Simulation summary

| compound | space group | functional | formation energy from the elements [eV atom⁻¹] |
|---|---|---|---|
| Ca₂CdAsBi | No. 36 | MACE-MPA-0 (machine-learned potential) | -0.8 |
| Ag₄Cd₄Bi | No. 139 | PET-OMat-S (machine-learned potential) | 0.0 |
| MoTlO₄ | No. 65 | BEEF-vdW | -1.3 |
| TaMo₂Si₂C₅ | No. 156 | RPA@r2SCAN | 0.2 |